harmonic transition-state theory on RPBE//rev-vdW-DF2 gives the reaction SiHCl3* → SiHCl2* + Cl* on Si-terminated IrSi(011) (axes b < a < c) precovered with 19.1 Ir per nm² (1.57 nm² cell) (remark: an adsorbed state may be short-lived; the surface itself rearranges; the saddle is mainly another motion than the bond's breaking) a common logarithm of the rate constant of the back reaction in s⁻¹ per site, at 300 °C and unit coverages of -2.6.